hybrid DFT (HSE06) gives La on Zr's site next to Ta on Zr's site in monoclinic ZrO2 (space group P21/c) (charge -1, spin 1/2, about C1 symmetry, nucleus: O with 1 Zr at 2.02 Å, 1 Ta at 2.03 Å and 1 La at 2.41 Å, 2.03 Å from the atom with the most spin) a N_p↑ − N_p↓ in the atom's PAW sphere of -0.002 electrons.
hybrid DFT (HSE06) gives Be on Al's site next to S on N's site in wurtzite AlN (space group P63mc) (charge +1, spin 1/2, about Cs symmetry, nucleus: N with 4 Al at 1.89 to 1.90 Å, 2.89 Å from the atom with the most spin, mean of 2 alike) a N_p↑ − N_p↓ in the atom's PAW sphere of 0.033 electrons.